Cu2NBr in C2, #5 by revPBE+D3(BJ) => calculated band gap 0.0 eV
Sn3SiO8 in Immm, #71 by WC => calculated band gap 0.9 eV
MoCo2Nb in P4mm, #99 by DFT (PBEsol) => calculated band gap 0.0 eV
GeSiO4 in Cmmm, #65 by HSE03 => calculated band gap 4.4 eV
Al2BiLaO6 in I-42m, #121 by HSEsol => calculated band gap 3.6 eV
TiZrPb2O6 in P4mm, #99 by GW (G₀W₀@PBE) => calculated band gap 2.9 eV
PbSi2 in Cm, #8, cell parameters taken from SnSi2 by RPBE => calculated band gap 0.0 eV
TiSnBa2O6 in Pmm2, #25 by DFT (r2SCAN) => calculated band gap 2.2 eV
AlGaSc2O6 in P-6m2, #187, at 16 GPa by GW (G₀W₀@PBE) => calculated band gap 5.9 eV
Pd4ZrCaP4 in C2/m, #12 by DFT (PBE) => calculated band gap 0.0 eV
WSnAl2O8 in Cm, #8, [100]–[010] shear strain: +1.12% by HSE06@PBE => calculated band gap 3.8 eV
AlInN2 in P3m1, #156, -1% biaxial strain parallel to (0001) by HSE06@PBE => calculated band gap 2.0 eV [expt.: Al0.5In0.5N (alloy, wurtzite, P63mc): optical gap 2.56 eV (film, sputtered on sapphire, degenerate n-type 10^20-10^21 cm-3, Burstein-Moss shifted)]
NbTaO5 in Pm, #6 by GW (G₀W₀@PBE) => calculated band gap 3.0 eV
RbCl in Pm-3m, +1.2% uniaxial strain along [110] by GW (G₀W₀@LDA) => calculated band gap 7.7 eV [expt.: unstrained RbCl (NaCl type, Fm-3m): band gap 8.2 eV]
MoW3O12 in Pmm2, #25, -1.6% biaxial strain parallel to (001) by DFT (PBE) => calculated band gap 0.3 eV
MoSeTe in P-6m2, #187, [11-20]–[1-100] shear strain: +1.8% by HSE06@PBE => calculated band gap 1.0 eV